Relaxed structures from a DFT study of Si on P's site at the In core of the Lomer edge dislocation in InP (F-43m)

They can include metastable forms and reference structures, such as a clean host or a free molecule. Learned potentials proposed many of the starting structures, and made any amorphous part.

The defect in the dipole's cell (In280P279Si, charge +1), relaxed in r2SCAN:
560
Lattice="20.6708 -20.9767 -2.0937 20.6722 20.9767 2.0832 0 0 16.707" pbc="T T T"
In 20.703 -18.759 -0.003
P 22.857 -17.255 -0.005
P 18.727 -17.208 -0.005
In 21.266 -12.772 -0.005
In 25.402 -12.802 -0.006
In 17.213 -12.652 -0.004
In 13.134 -12.454 -0.004
P 23.35 -11.262 -0.007
P 27.555 -11.342 -0.007
P 19.283 -11.201 -0.005
P 11.022 -11.102 -0.003
P 15.235 -11.104 -0.004
In 8.92 -6.963 -0.002
In 13.124 -6.963 -0.003
In 17.197 -6.831 -0.004
In 21.208 -6.743 -0.005
In 25.36 -6.734 -0.007
In 29.584 -6.65 -0.008
In 33.804 -6.65 -0.008
P 11.022 -5.61 -0.003
P 6.94 -5.428 -0.001
P 15.104 -5.428 -0.002
P 19.129 -5.227 -0.004
P 23.238 -5.222 -0.006
P 27.416 -5.172 -0.007
P 35.971 -5.173 -0.009
P 31.694 -5.058 -0.008
In 9.059 -1.515 -0.005
In 12.985 -1.514 -0.006
In 1.544 -0.767 0
In 5.627 -0.836 -0.007
In 16.417 -0.836 -0.01
In 20.501 -0.767 -0.005
In 24.693 -0.734 -0.006
In 38.694 -0.734 -0.01
In 28.97 -0.646 -0.007
In 34.418 -0.646 -0.009
P 20.225 -20.204 2.084
In 23.126 -15.778 2.082
In 19.005 -15.743 2.083
P 25.285 -14.314 2.08
P 21.11 -14.247 2.083
P 17.118 -14.082 2.084
In 19.301 -9.755 2.083
In 23.369 -9.76 2.082
In 27.549 -9.793 2.08
In 11.022 -9.706 2.086
In 15.23 -9.709 2.087
P 8.916 -8.342 2.094
P 13.128 -8.341 2.093
P 17.271 -8.252 2.083
P 25.451 -8.251 2.081
P 21.317 -8.219 2.083
P 29.622 -8.202 2.081
In 11.022 -4.239 2.079
In 7.024 -4.035 2.105
In 15.019 -4.035 2.103
In 18.91 -3.768 2.087
In 23.021 -3.739 2.083
In 27.265 -3.661 2.081
In 36.123 -3.662 2.079
In 31.694 -3.509 2.08
P 5.249 -2.275 2.095
P 16.794 -2.275 2.092
P 20.884 -2.218 2.086
P 25.048 -2.204 2.082
P 38.339 -2.204 2.079
P 29.365 -2.113 2.081
P 34.023 -2.114 2.079
In 8.582 2.033 2.127
In 13.463 2.034 2.125
In 4.221 2.204 2.102
In 17.823 2.204 2.098
In 22.013 2.217 2.085
In 26.104 2.251 2.082
In 37.284 2.252 2.079
In 29.918 2.759 2.08
In 33.47 2.759 2.08
Si 11.022 3.2 2.091
P 6.475 3.588 2.084
P 15.569 3.588 2.082
P 19.859 3.721 2.085
P 23.988 3.768 2.083
P 27.811 4.072 2.081
P 35.577 4.072 2.079
P 31.694 4.473 2.08
In 8.944 8.01 2.088
In 13.101 8.009 2.087
In 17.314 8.174 2.084
In 21.451 8.204 2.083
In 25.503 8.325 2.081
In 29.582 8.523 2.081
P 11.023 9.61 2.086
P 15.161 9.635 2.085
P 19.367 9.714 2.084
P 23.433 9.776 2.082
P 27.481 9.873 2.081
In 25.519 14.146 2.082
In 17.357 14.243 2.084
In 21.508 14.233 2.083
P 23.587 15.75 2.083
P 19.478 15.755 2.083
P 9.115 -2.634 2.185
P 12.928 -2.634 2.185
In 20.705 -18.759 4.171
P 22.861 -17.255 4.17
P 18.729 -17.208 4.171
In 21.265 -12.771 4.171
In 25.401 -12.802 4.167
In 17.214 -12.652 4.173
In 13.133 -12.453 4.174
P 23.349 -11.262 4.17
P 27.549 -11.334 4.174
P 19.283 -11.2 4.171
P 11.022 -11.101 4.176
P 15.235 -11.105 4.176
In 8.94 -6.941 4.182
In 13.104 -6.941 4.181
In 17.201 -6.836 4.174
In 21.21 -6.743 4.172
In 25.36 -6.733 4.17
In 29.584 -6.649 4.169
In 33.804 -6.65 4.167
P 11.022 -5.569 4.197
P 6.933 -5.442 4.189
P 15.111 -5.441 4.187
P 19.131 -5.229 4.174
P 23.239 -5.222 4.171
P 27.416 -5.172 4.17
P 35.971 -5.172 4.168
P 31.694 -5.057 4.169
In 9.652 -1.147 4.24
In 12.391 -1.147 4.24
In 1.56 -0.76 4.179
In 5.703 -0.84 4.198
In 16.34 -0.839 4.195
In 20.485 -0.76 4.175
In 24.69 -0.733 4.171
In 38.697 -0.733 4.167
In 28.969 -0.646 4.169
In 34.419 -0.646 4.168
P 7.889 0.623 4.18
P 14.154 0.623 4.178
P 3.741 0.744 4.177
P 18.303 0.743 4.173
P 22.491 0.772 4.172
P 26.702 0.831 4.17
P 36.685 0.831 4.167
P 30.578 1.378 4.168
P 32.81 1.378 4.168
In 11.021 4.81 4.161
In 6.667 5.107 4.163
In 15.377 5.107 4.161
In 19.59 5.199 4.171
In 23.711 5.233 4.171
In 27.696 5.505 4.169
In 35.692 5.505 4.168
In 31.694 5.825 4.168
P 8.918 6.464 4.189
P 13.127 6.463 4.188
P 17.431 6.662 4.17
P 21.606 6.729 4.172
P 25.597 6.894 4.17
P 29.589 7.134 4.169
P 33.799 7.135 4.168
In 11.023 11.17 4.173
In 15.167 11.183 4.172
In 19.348 11.216 4.171
In 23.415 11.222 4.169
In 27.486 11.268 4.173
P 17.265 12.725 4.172
P 25.445 12.725 4.169
P 13.094 12.774 4.173
P 21.399 12.757 4.171
In 19.695 17.238 4.173
In 23.806 17.208 4.174
P 21.832 18.759 4.174
P 20.229 -20.205 6.259
In 23.127 -15.779 6.258
In 19.007 -15.744 6.26
P 25.283 -14.309 6.258
P 21.112 -14.247 6.259
P 17.12 -14.084 6.261
In 19.301 -9.755 6.26
In 23.37 -9.761 6.259
In 27.547 -9.788 6.26
In 11.022 -9.701 6.264
In 15.227 -9.703 6.263
P 8.918 -8.337 6.269
P 13.126 -8.337 6.268
P 17.273 -8.254 6.262
P 21.318 -8.221 6.26
P 25.45 -8.249 6.26
P 29.622 -8.2 6.258
In 11.022 -4.131 6.269
In 7.051 -4.007 6.27
In 14.993 -4.007 6.269
In 18.912 -3.768 6.265
In 23.021 -3.736 6.259
In 27.265 -3.66 6.258
In 36.123 -3.66 6.256
In 31.694 -3.507 6.256
P 9.074 -2.584 6.264
P 12.97 -2.584 6.264
P 5.24 -2.283 6.273
P 16.804 -2.282 6.27
P 20.887 -2.217 6.261
P 25.049 -2.204 6.259
P 38.338 -2.204 6.255
P 29.365 -2.112 6.257
P 34.022 -2.113 6.256
In 8.514 2.023 6.267
In 13.53 2.023 6.265
In 4.216 2.192 6.264
In 17.828 2.192 6.26
In 22.011 2.217 6.26
In 26.103 2.251 6.259
In 37.285 2.251 6.255
In 29.918 2.759 6.257
In 33.47 2.759 6.257
P 11.022 3.222 6.283
P 6.464 3.617 6.261
P 15.581 3.617 6.258
P 19.855 3.721 6.259
P 23.986 3.768 6.259
P 27.81 4.071 6.257
P 35.578 4.072 6.256
P 31.694 4.473 6.257
In 8.938 8.026 6.262
In 13.108 8.025 6.26
In 17.315 8.174 6.257
In 21.451 8.205 6.259
In 25.502 8.325 6.259
In 29.583 8.523 6.258
P 11.023 9.615 6.265
P 15.167 9.642 6.265
P 19.367 9.714 6.26
P 23.433 9.777 6.258
P 27.481 9.871 6.261
In 25.515 14.14 6.26
In 17.356 14.243 6.261
In 21.506 14.233 6.26
P 23.585 15.748 6.262
P 19.477 15.754 6.261
In 20.705 -18.76 8.347
P 22.861 -17.254 8.348
P 18.73 -17.208 8.348
In 21.267 -12.772 8.347
In 25.403 -12.802 8.348
In 17.215 -12.652 8.349
In 13.134 -12.454 8.349
P 23.351 -11.263 8.348
P 27.554 -11.34 8.346
P 19.284 -11.201 8.348
P 11.022 -11.104 8.35
P 15.236 -11.106 8.349
In 13.099 -6.924 8.349
In 17.195 -6.831 8.349
In 21.21 -6.744 8.349
In 25.359 -6.73 8.347
In 29.584 -6.646 8.346
In 33.804 -6.647 8.345
P 11.022 -5.549 8.348
P 15.112 -5.436 8.349
P 23.238 -5.221 8.348
P 27.416 -5.171 8.346
P 35.971 -5.171 8.345
P 31.694 -5.055 8.345
In 9.652 -1.216 8.348
In 12.392 -1.216 8.348
In 16.325 -0.836 8.349
In 20.479 -0.762 8.348
In 24.687 -0.733 8.347
In 38.7 -0.733 8.343
In 28.968 -0.646 8.346
In 34.42 -0.645 8.345
P 7.933 0.618 8.35
P 14.111 0.618 8.348
P 18.294 0.744 8.348
P 22.486 0.772 8.348
P 26.701 0.83 8.347
P 36.687 0.831 8.344
P 30.577 1.378 8.345
P 32.81 1.378 8.345
In 6.66 5.114 8.347
In 15.384 5.114 8.345
In 19.589 5.197 8.347
In 23.709 5.232 8.347
In 27.695 5.504 8.346
In 35.693 5.504 8.344
In 31.694 5.824 8.345
P 13.123 6.454 8.35
P 17.433 6.668 8.348
P 21.604 6.729 8.348
P 25.596 6.893 8.347
P 29.588 7.133 8.345
P 33.8 7.133 8.345
In 11.023 11.176 8.35
In 19.347 11.215 8.348
In 23.415 11.221 8.347
In 27.489 11.273 8.348
P 25.443 12.723 8.348
P 21.398 12.756 8.348
In 19.695 17.241 8.349
P 21.829 18.76 8.348
In 8.945 -6.924 8.35
P 6.932 -5.436 8.35
P 19.132 -5.231 8.35
In 1.565 -0.762 8.352
In 5.719 -0.836 8.352
P 3.75 0.744 8.352
In 11.022 4.814 8.352
P 8.922 6.454 8.351
In 15.169 11.188 8.351
P 17.266 12.727 8.351
P 13.095 12.777 8.351
In 23.804 17.209 8.352
P 20.228 -20.203 10.436
In 23.127 -15.777 10.435
In 19.007 -15.744 10.436
P 25.286 -14.312 10.437
P 21.112 -14.246 10.437
P 17.12 -14.083 10.437
In 19.302 -9.756 10.437
In 23.37 -9.761 10.436
In 27.548 -9.788 10.433
In 11.022 -9.702 10.436
In 15.227 -9.704 10.435
P 8.918 -8.338 10.431
P 13.126 -8.338 10.43
P 17.273 -8.255 10.435
P 21.318 -8.222 10.436
P 25.45 -8.249 10.434
P 29.622 -8.2 10.433
In 11.022 -4.133 10.427
In 7.05 -4.011 10.431
In 14.994 -4.011 10.43
In 18.91 -3.766 10.434
In 23.02 -3.736 10.436
In 27.264 -3.66 10.435
In 36.123 -3.66 10.433
In 31.694 -3.507 10.434
P 9.072 -2.587 10.43
P 12.972 -2.588 10.43
P 5.246 -2.279 10.436
P 16.798 -2.279 10.433
P 20.885 -2.216 10.436
P 25.048 -2.203 10.435
P 38.339 -2.203 10.432
P 29.365 -2.113 10.435
P 34.023 -2.112 10.433
In 8.51 2.027 10.425
In 13.535 2.027 10.423
In 4.214 2.192 10.437
In 17.83 2.192 10.433
In 22.01 2.217 10.435
In 26.103 2.251 10.435
In 37.286 2.252 10.432
In 29.917 2.759 10.434
In 33.471 2.759 10.434
P 11.022 3.216 10.436
P 6.462 3.619 10.44
P 15.582 3.619 10.437
P 19.854 3.723 10.437
P 23.986 3.768 10.436
P 27.81 4.071 10.434
P 35.578 4.072 10.433
P 31.694 4.472 10.434
In 8.945 8.019 10.438
In 13.101 8.019 10.437
In 17.313 8.175 10.438
In 21.45 8.204 10.436
In 25.501 8.324 10.434
In 29.582 8.523 10.434
P 11.023 9.614 10.439
P 15.162 9.636 10.438
P 19.365 9.714 10.438
P 23.432 9.776 10.435
P 27.48 9.87 10.434
In 25.521 14.145 10.435
In 17.358 14.246 10.438
In 21.506 14.232 10.437
P 23.583 15.745 10.438
P 19.478 15.756 10.437
In 20.706 -18.759 12.524
P 22.863 -17.253 12.524
P 18.731 -17.208 12.525
In 21.266 -12.772 12.526
In 25.402 -12.802 12.527
In 17.214 -12.652 12.525
In 13.133 -12.453 12.526
P 23.35 -11.263 12.525
P 27.55 -11.335 12.519
P 19.283 -11.2 12.527
P 11.022 -11.101 12.525
P 15.235 -11.105 12.523
In 8.94 -6.944 12.518
In 13.104 -6.943 12.517
In 17.201 -6.839 12.524
In 21.211 -6.745 12.524
In 25.361 -6.733 12.524
In 29.584 -6.649 12.523
In 33.804 -6.649 12.522
P 11.022 -5.571 12.5
P 6.933 -5.444 12.513
P 15.111 -5.445 12.512
P 19.132 -5.231 12.521
P 23.239 -5.222 12.523
P 27.416 -5.172 12.523
P 35.971 -5.172 12.521
P 31.694 -5.057 12.522
In 9.656 -1.167 12.459
In 12.388 -1.167 12.459
In 1.562 -0.762 12.527
In 5.706 -0.841 12.515
In 16.338 -0.841 12.513
In 20.482 -0.762 12.523
In 24.688 -0.733 12.524
In 38.699 -0.733 12.52
In 28.968 -0.646 12.523
In 34.42 -0.646 12.522
P 7.916 0.628 12.518
P 14.128 0.628 12.516
P 3.748 0.746 12.529
P 18.296 0.746 12.524
P 22.487 0.773 12.524
P 26.701 0.831 12.524
P 36.687 0.832 12.521
P 30.577 1.378 12.522
P 32.81 1.379 12.522
In 11.022 4.821 12.511
In 6.665 5.11 12.532
In 15.38 5.11 12.53
In 19.589 5.199 12.524
In 23.709 5.233 12.524
In 27.695 5.505 12.523
In 35.693 5.505 12.521
In 31.694 5.824 12.522
P 8.922 6.456 12.527
P 13.123 6.455 12.526
P 17.429 6.665 12.528
P 21.604 6.73 12.525
P 25.596 6.893 12.523
P 29.588 7.133 12.522
P 33.8 7.134 12.521
In 11.023 11.176 12.527
In 15.168 11.188 12.524
In 19.346 11.215 12.526
In 23.415 11.221 12.524
In 27.489 11.272 12.52
P 17.266 12.727 12.525
P 25.443 12.722 12.521
P 13.094 12.777 12.526
P 21.398 12.755 12.525
In 19.696 17.24 12.525
In 23.806 17.211 12.522
P 21.831 18.76 12.524
P 9.114 -2.641 14.515
P 12.93 -2.642 14.515
P 20.22 -20.201 14.613
In 23.128 -15.779 14.616
In 19.006 -15.743 14.614
P 25.287 -14.315 14.613
P 21.112 -14.248 14.613
P 17.119 -14.082 14.614
In 19.301 -9.755 14.615
In 23.369 -9.76 14.613
In 27.549 -9.793 14.613
In 11.022 -9.706 14.615
In 15.23 -9.709 14.611
P 8.916 -8.341 14.608
P 13.128 -8.341 14.607
P 17.271 -8.252 14.616
P 25.451 -8.251 14.612
P 21.317 -8.22 14.613
P 29.622 -8.202 14.611
In 11.022 -4.245 14.62
In 7.023 -4.041 14.599
In 15.021 -4.042 14.597
In 18.915 -3.773 14.609
In 23.022 -3.739 14.612
In 27.265 -3.661 14.611
In 36.123 -3.661 14.61
In 31.694 -3.509 14.611
P 5.247 -2.282 14.607
P 16.797 -2.282 14.605
P 20.884 -2.218 14.611
P 25.048 -2.204 14.612
P 38.339 -2.204 14.608
P 29.365 -2.113 14.611
P 34.023 -2.113 14.61
In 8.536 2.024 14.587
In 13.509 2.024 14.585
In 4.221 2.198 14.609
In 17.823 2.198 14.605
In 22.009 2.218 14.612
In 26.102 2.252 14.612
In 37.286 2.252 14.609
In 29.917 2.759 14.611
In 33.471 2.759 14.61
P 11.022 3.231 14.59
P 6.478 3.611 14.624
P 15.566 3.611 14.622
P 19.852 3.724 14.613
P 23.985 3.769 14.613
P 27.81 4.072 14.611
P 35.578 4.072 14.61
P 31.694 4.473 14.611
In 8.939 8.026 14.618
In 13.106 8.026 14.617
In 17.314 8.174 14.617
In 21.451 8.205 14.614
In 25.502 8.325 14.611
In 29.583 8.523 14.61
P 11.023 9.616 14.613
P 15.166 9.642 14.611
P 19.366 9.713 14.615
P 23.433 9.777 14.613
P 27.48 9.871 14.608
In 25.515 14.138 14.61
In 17.356 14.243 14.615
In 21.505 14.232 14.612
P 23.584 15.745 14.609
P 19.477 15.754 14.613
P 7.895 0.653 16.71
P 14.149 0.653 16.709
P 3.713 0.772 16.708
P 18.331 0.772 16.704
P 22.496 0.776 16.701
P 26.703 0.831 16.701
P 36.684 0.832 16.697
P 30.578 1.378 16.699
P 32.81 1.379 16.699
In 11.023 4.811 16.73
In 6.67 5.11 16.72
In 15.375 5.11 16.718
In 19.588 5.198 16.705
In 23.71 5.233 16.702
In 27.695 5.505 16.699
In 35.693 5.505 16.698
In 31.694 5.825 16.699
P 8.92 6.464 16.691
P 13.125 6.464 16.69
P 17.429 6.662 16.704
P 21.604 6.728 16.702
P 25.597 6.894 16.7
P 29.588 7.134 16.699
P 33.8 7.135 16.698
In 11.023 11.171 16.706
In 15.167 11.183 16.704
In 19.347 11.216 16.703
In 23.415 11.222 16.702
In 27.486 11.267 16.697
P 17.265 12.725 16.703
P 25.445 12.725 16.702
P 13.094 12.774 16.704
P 21.399 12.757 16.702
In 19.695 17.238 16.701
In 23.802 17.203 16.696
P 21.832 18.759 16.699
